Simulation summary

Task: estimate the r2SCAN ΔSCF on HSE06 geometries result for an O atom (bonded to 2 Si at 1.64 to 1.67 Å with an angle of 120°; 1.5 Å from the defect's centre; 0.2 Å into the Si from the interface) at a Si vacancy (charge -1; spin moment 1 μB; 1.0 Å into the Si from the interface) in a stack of SiO2 on Si(110) (remark: atoms' shifts narrowly missed their lab check; one small model of the interface; the mean of any spin-split line; includes this model's interface dipole).
Answer: O 1s BE shift (reference: mean peak position inside the amorphous SiO$_{2}$, defect absent) -1.43 eV

Q: What does PBEsol ΔSCF on r2SCAN+rVV10 geometries give for an O atom (bonded to C, and to Al of the surface) of intact adsorbed HCOOH on clean (0001) face of Al$_{2}$O$_{3}$ in the alpha phase (coverage 0.73 per nm²) (remark: not checked against measurements; at best metastable, as a reacted form is lower; less sure, as electrons probably drifted into a level that the hole pulls down)?
A: The O 1s XPS chemical shift referenced to the O atom bonded to C in the free HCOOH molecule is 0.56 eV.

Task: estimate the r2SCAN ΔSCF on HSE06 geometries result for an O atom (bonded to 1 H at 0.98 Å, 1 Al at 2.01 Å and 1 In at 2.12 Å; bonded to the added H; 0.7 Å into the amorphous In3GaZn2O8 from the interface) at an O vacancy with added 2 H (charge +2; 2.0 Å into the amorphous In3GaZn2O8 from the interface) in a stack of all-amorphous Al$_{2}$O$_{3}$-on-In$_{3}$GaZn$_{2}$O$_{8}$ stack (remark: atoms' shifts narrowly missed their lab check; one small model of the interface; includes a wider rearrangement of the stack; the passivant doesn't stay bonded at the defect).
Answer: O 1s core-level shift (CLS) referenced to the same atom in the defect-free cell 1.90 eV

Q: What does HSE06 ΔSCF on r2SCAN geometries give for an O atom (neighbours Zn at 1.93 Å (which has 3 O), Zn at 2.00 Å (4 O), In at 2.09 Å (5 O), In at 2.13 Å (6 O); 2.77 Å from the defect) at an O vacancy holding one H (charge +1; as H on metal; the missing O was bonded to 2 In and 2 Zn; nearest metals Zn at 1.8 Å, Zn at 2.3 Å, In at 2.5 Å, In at 2.6 Å and Zn at 2.8 Å) in amorphous InZnO_x (In/Zn = 1/3) (remark: not checked against measurements; a learned potential made the glass; without the cell's charged background, about 0.2 eV higher per unit of positive charge)?
A: The core-electron binding energy shift ΔCEBE of O 1s from the O mean in the defect-free film is -0.19 eV.